1. rhombohedral MoNiCu<sub>2</sub>O<sub>6</sub> (#146), constrained to the Mn<sub>2</sub>NiMoO<sub>6</sub> lattice: DFT-PBEsol average nearest-neighbor distance ⟨d<sub>NN</sub>⟩ 1.909 Å, average of the 6 shortest interatomic distances from the Cu site 2.037 Å
2. C12H8Br2AgN4 (P-1), on the lattice of C12H8Br2CuN4: r2SCAN+D3(BJ) average nearest-neighbor distance ⟨d<sub>NN</sub>⟩ 1.286 Å, average of the 2 shortest interatomic distances from the Ag site 2.163 Å
3. trigonal NbTaZr (#156), (0001) in-plane biaxial strain of -3.6%, no out-of-plane cell relaxation: DFT-r2SCAN average nearest-neighbor distance ⟨d<sub>NN</sub>⟩ 2.784 Å, minimum first-shell distance around Nb 2.765 Å, longest center-to-vertex distance in the Nb coordination polyhedron 2.986 Å
4. rhombohedral Zn<sub>4</sub>HgAs<sub>3</sub> (#166), constrained to the NaZn<sub>4</sub>As<sub>3</sub> lattice: DFT-PBEsol average nearest-neighbor distance ⟨d<sub>NN</sub>⟩ 2.561 Å, average of the 6 shortest interatomic distances from the Hg site 3.025 Å
5. rhombohedral Al<sub>2</sub>Ga<sub>2</sub>Y<sub>3</sub>N<sub>7</sub> (#160), constrained to the Sc<sub>3</sub>Ga<sub>2</sub>Al<sub>2</sub>N<sub>7</sub> lattice: DFT-HSE06 average nearest-neighbor distance ⟨d<sub>NN</sub>⟩ 2.114 Å, average of the 6 shortest interatomic distances from the Y site 2.255 Å
6. tetragonal IrFe<sub>3</sub> (#123), (001) in-plane biaxial strain of +3.6%, no out-of-plane cell relaxation: DFT-PBEsol average nearest-neighbor distance ⟨d<sub>NN</sub>⟩ 2.577 Å, minimum first-shell distance around Fe 2.577 Å, longest center-to-vertex distance in the Fe coordination polyhedron 2.577 Å
7. monoclinic InZnGeAs<sub>3</sub> (#8), (001) in-plane biaxial strain of +3%, no out-of-plane cell relaxation: DFT-r2SCAN average nearest-neighbor distance ⟨d<sub>NN</sub>⟩ 2.512 Å, minimum first-shell distance around In 2.664 Å, longest center-to-vertex distance in the In coordination polyhedron 2.692 Å
8. tetragonal GaHf<sub>8</sub>N<sub>4</sub> (#87), constrained to the Ti<sub>8</sub>GaN<sub>4</sub> lattice: DFT-r2SCAN average nearest-neighbor distance ⟨d<sub>NN</sub>⟩ 2.148 Å, average of the 3 shortest interatomic distances from the Hf site 2.123 Å